Simulation summary

Within LDA, the (110) surface of Na3BiO4 (P2/c) (8.5 Å film) (remark: doubtful: it includes the strain energy of another functional's geometry) is found to have a surface energy of 1.3 J/m².

Within PBEsol, the neutral Ta vacancy (site 5 of 7) in orthorhombic Ta13Mo3 (Amm2) (32-atom supercell, Ta-rich conditions) is found to have a defect formation energy of 3.6 eV.

A substitutional Re impurity at the Ge site in pyrite-type GeN2 (1-in-8 replacement) was studied in r2SCAN, where its lattice constant a equals 4.720 Å, its mean distance from the doped site to its 6 nearest neighbours equals 2.071 Å and its change in volume per atom equals 2.719 %.

a (100)-oriented tetragonal Na3AuO2 surface (P4_2/mnm) (9.7 Å thick) was studied in MACE-MPA-0 (machine-learned potential), where its surface energy equals 0.5 J/m².

a (110)-oriented tetragonal SrCa2Al surface (P4mm) (10.9 Å thick) was studied in PBEsol, where its work function equals 2.8 eV.

Within OFR2, triclinic Ga2B2As3Sb (P1) is found to have a reflectance at 589 nm of 39.52 %, a refractive index at 589 nm of 4.337, an extinction coefficient at 589 nm of 0.450, a refractive index at 193 nm of 1.240 and an extinction coefficient at 193 nm of 2.791.

a (11-20)-oriented rhombohedral SrPtO3 surface (R-3) (11.1 Å thick) was studied in HSEsol+SOC, where its calculated smallest direct gap equals 2.113 eV.

MgLaPd2Zn (I-4m2) was studied in SOGGA, where its density of states within about 0.2 eV of the Fermi level equals 0.493 states/eV per atom.

Within HLE17, a substitutional Bi impurity at the Se site in tetragonal MgTl2SiSe4 (I-42m) (1-in-16 replacement) is found to have a net spin moment of the cell of 0.998 μB and a largest spin moment on one atom of 0.361 μB.

Within MACE-MPA-0 (machine-learned potential), monoclinic TaMo3Ir8Co4 (Cm) is found to have a volume of 14 Å³ per atom.

Within HSE06, Ca substituting for Zn in ilmenite-type ZnSnO3 (R-3) (1 in 8) is found to have a lattice constant a of 5.321 Å, a lattice constant c of 14.28 Å, a mean distance from the doped site to its 6 nearest neighbours of 2.289 Å and a change in volume per atom of 2.193 %.

Within r2SCAN, Ga2AlP2Sb (Imm2) (remark: doubtful) is found to have a hole mass (harmonic mean over directions) of 0.217 m_e.

Within r2SCAN+SOC, the neutral Cu vacancy in tetragonal IrCu2Al9 (P4/mmm) (48 atoms per supercell, pure elements as reference) (remark: doubtful: it includes the strain energy of another functional's geometry) is found to have a defect formation energy of 0.8 eV.

Within PBEsol+DMFT, rhombohedral KTlInTiCl6 (R3) is found to have a calculated band gap of 1.0 eV.

The (11-20) surface of Zn4S3Te (R3m) (3.9 Å film) was studied in HSE06, where its calculated band gap equals 3.8 eV.

a (010)-oriented monoclinic SrZnSn2 surface (P2_1/m) (4.5 Å thick) was studied in PET-MAD-S 1.6 (machine-learned potential), where its surface energy equals 0.6 J/m².

Within PBEsol, a substitutional Nb impurity in alpha-tin (Fd-3m) (1-in-32 replacement) is found to have a substitution energy of 3.4 eV.

Within HSE06, a (101)-oriented tetragonal Mg3PtAu2 surface (P4/mmm) (12.1 Å thick) (remark: doubtful) is found to have a density of states within about 0.2 eV of the Fermi level of 0.273 states/eV per atom.

Within r2SCAN, a substitutional Cu impurity at the Pd site in cubic HfCoPdIn (F-43m) (1-in-8 replacement) (remark: doubtful: the average over energy may be far from the value at the Fermi level itself, and can even change the other way) is found to have a spin polarisation near the Fermi level of 11.33 %.

Within HISS, a (100)-oriented tetragonal AuIn8 surface (I4/mmm) (4.9 Å thick) is found to have a calculated band gap of 0.0 eV.

a (010)-oriented monoclinic RhNbO4 surface (P2/c) (5.7 Å thick) was studied in HSE06, where its calculated smallest direct gap equals 2.852 eV.

A substitutional Se impurity at the Br site in demicheleite-(Br) (bismuth sulfobromide) (1-in-8 replacement) was studied in LDA, where its net spin moment of the cell equals 1 μB and its largest spin moment on one atom equals 0.699 μB.

a (100)-oriented orthorhombic ordered In0.5Ga0.5S0.5Se0.5 surface (Pmn2_1) (7.8 Å thick) was studied in HLE16, where its ionization potential equals 6.9 eV.

Within HSE06, the (001) surface of MgRhZn (I4/mmm) (20.4 Å film) is found to have a work function of 3.7 eV.

Within mBEEF, a substitutional Hf impurity at the La site (19-fold site) in monoclinic La2Ti2SiO9 (C2/m) (1-in-4 replacement) (remark: doubtful: it includes the strain energy of another functional's geometry) is found to have a substitution energy of 2.2 eV.

a (11-20)-oriented trigonal Ta2NbWC2 surface (P3m1) (4.6 Å thick) was studied in PBEsol, where its work function equals 3.7 eV.

Within PET-MAD-S 1.6 (machine-learned potential), a neutral Hf vacancy in HfN (P63/mmc) (36-atom cell, N-rich) is found to have a defect formation energy of -0.4 eV.

A substitutional Cl impurity at the S site in orthorhombic Cs2PdS2 (Immm) (1-in-14 replacement) was studied in r2SCAN, where its net spin moment of the cell equals 1 μB.

Within r2SCAN, a substitutional Ga impurity at the Ge site in rhombohedral CaB2GeO6 (R-3) (1-in-4 replacement) is found to have a lattice constant a of 4.722 Å, a lattice constant c of 15.72 Å, a mean distance from the doped site to its 6 nearest neighbours of 1.967 Å and a change in volume per atom of 1.117 %.

Li substituting for Au in Ni2AuSn4 (R-3m) (1 in 4) was studied in HSE06, where its substitution energy equals 0.0 eV.

A neutral Li interstitial in rhombohedral lithium hexafluoroplumbate (Li2PbF6) (R3) (periodic cell with 36 atoms) was studied in HSE06, where its calculated widest gap near the Fermi level equals 3.773 eV, its calculated gap between filled and empty levels equals 1.478 eV, its net spin moment of the cell equals 1 μB and its largest spin moment on one atom equals 0.237 μB.

a (100)-oriented tetragonal SrMg2Sn2 surface (P4/nmm) (9.5 Å thick) was studied in LDA, where its work function equals 3.7 eV.